PBEsol on HSE06 geometries gives rhodium incorporated on the gallium sublattice (Rh(Ga)) in monoclinic gallium oxide (charge +2, spin 1, on the Ga site with 6 O at a mean 2.00 Å, about Cs symmetry, nucleus: O with 3 Ga at 1.92 to 2.10 Å and 1 Rh at 2.01 Å, 2.01 Å from the atom with the most spin, mean of 2 alike) an a_iso(¹⁷O) of 0.19 MHz, a uniaxial hyperfine constant b of the oxygen-17 nucleus (A∥ = a + 2b) of -2.70 MHz, a C_Q(¹⁷O) of -3.44 MHz and an atomic spin population (Voronoi partitioning) of 0.024 electrons. HSE06 gives Zn on Al's site next to Zn on Al's site in wurtzite AlN (P63mc) (in its lowest form at each charge) (remark: the spin is unsure; its two charges lie on unlike sites or axes; not checked against measurements) a defect level E(+1/0) − E_v, hydrostatic strain with ΔV/V₀ = -1.5% of 0.297 eV, a defect level E(+1/0) − E_v, hydrostatic strain with ΔV/V₀ = +1.5% of 0.286 eV, an ε(+1/0) − E_VBM at -2% biaxial (001) strain of 0.502 eV, an ε(+1/0) − E_VBM at +2% biaxial (001) strain of 0.048 eV, a (+1/0) charge transition level above the VBM at -1% strain under uniaxial stress along [100], most favorable defect orientation of 0.394 eV and a (+1/0) charge transition level above the VBM at +1% strain under uniaxial stress along [100], most favorable defect orientation of 0.268 eV. r2SCAN on r2SCAN+rVV10 geometries predicts that a surface Co atom (bonded to H and 7 Si, and to C of the adsorbate; 0.4 Å below the adsorbate-free surface's top heavy atom) beside intact adsorbed NiCp2 on bare CoSi2(111) slab whose topmost trilayer is Si–Co–Si (adsorbed at an areal density of 0.91/nm²) (remark: partly dissociated, with a bond stretched by over 18%) has a net Bader charge of the cobalt atom in the ground state of -0.78 e and a Co Bader charge (core-hole state, incl. hole charge) of -0.54 e. HSE06 predicts that a carbon interstitial (C(i)) in galena (lead sulfide) (No. 225) (remark: a lower state may be missing; spin-orbit coupling matters here, and is left out; this method missed its lab check) has a (3+/0) defect level above the top of the valence band of 0.33 eV and a (3+/0) defect level below the bottom of the conduction band of 0.48 eV. DD-PBE0 on HSE06 geometries predicts that rhodium incorporated on the zirconium sublattice (Rh(Zr)) in m-zirconia (charge -2, spin 1/2, about C1 symmetry, nucleus: O with 2 Zr at 1.98 to 2.00 Å and 1 Rh at 2.19 Å, 2.19 Å from the atom with the most spin) (remark: this charge is never the stable one) has an a_iso(¹⁷O) of -57.8 MHz, a uniaxial hyperfine constant b of the oxygen-17 nucleus (A∥ = a + 2b) of -14.6 MHz, a C_Q(¹⁷O) of -1.57 MHz and an atomic spin population (Voronoi partitioning) of 0.088 electrons. PBE0-D3(BJ)/SMD//B3LYP-D4 gives the aqueous cleavage of the Si-N bond of SiF3-NHSi(CH3)3 (a cluster model of SiCN) by OH⁻ (3 further explicit waters, etchant at 1 mol/L, associative path) (remark: this method missed its lab check; in ωB97M-V/SMD it lies below a neighboring minimum, so is no barrier from that side) a relative Gibbs energy of the third transition state (hydrogen transfer, 25 °C, separated reactants = 0) of -20.6 kJ mol⁻¹. ωB97M-V/SMD//B3LYP-D4 gives the aqueous cleavage of the Si-N bond of Si(OH)3-N(SiH3)2 (a cluster model of silicon nitride) by water (helped by acetic acid) (3 further explicit waters, etchant at 1 mol/L, associative path) (remark: this method missed its lab check) a ΔG_RC relative to isolated reactants (T = 25 °C) of 9.9 kJ mol⁻¹, a relative Gibbs energy of TS1 (Si-O formation, 25 °C, separated reactants taken as zero) of 76.9 kJ mol⁻¹, a Gibbs free energy change for forming the intermediate adduct from the separated reactants at 25 °C of 54.9 kJ mol⁻¹ and a Gibbs free energy change from the separated reactants to the product complex at 25 °C of -9.7 kJ mol⁻¹. RPBE+D4 gives Sn at the coincidence interface of Cu(111) with two sheets of 2H-MoS2 (areal solute density 1/1.04 nm⁻², commensurate 19:12 surface cells, θ = 6.6°, ε(MoS2) = -0.2%, -0.2%) (remark: the same calculation in r2SCAN missed its lab check; an idealized interface, with no sites tried inside the MoS2) a change in Griffith work of interfacial separation per solute atom (Rice-Wang, negative if embrittling), solute on the copper fracture surface of -1.56 eV. rev-vdW-DF2 predicts that a bilayer of ZrSSe (Se-Zr-S from the bottom) on HfSe2 in AbC AbC stacking (sites lettered from the bottom, anions in capitals, strained to a common lattice) (remark: not checked against measurements) has a potential step ΔV (upper minus lower vacuum) of -7.3 mV, an interlayer shear mode of rigid layers of 18.4 cm^-1 and a wavenumber of the rigid-layer breathing mode of 33.1 cm^-1. r2SCAN-D4//ωB97X-D3(BJ) predicts that the reactant complex of the gas-phase ligand exchange Mo(CH2CHCH2)Cp(CO)2 + AlI3 → MoCpI(CO)2 + Al(CH2CHCH2)I2 (total electron spin 0) (remark: not checked against measurements) has a H(298 K) − ΣH(free reactants, 298 K) of -89.3 kJ mol⁻¹. r2SCAN+rVV10 gives perovskite GdScO3 ((111) film at 0% biaxial strain, space group P21/c) (remark: not checked against measurements; functionals give different space groups) a strain energy relative to the unstrained cell of 29.7 meV per formula unit and a mean biaxial stress (negative if compressive) of 2.9 GPa. r²SCAN gives Ag on Ti's site in amorphous Ru50Ti50 (mean over sites) (remark: a learned potential made the glass) a Q_B(Ag) of -0.55 e, a QTAIM atomic volume of Ag of 17.3 Å^3, an on-site magnetic moment of Ag of 0 Bohr magnetons and a nearest-neighbour distance from Ag of 2.53 Å.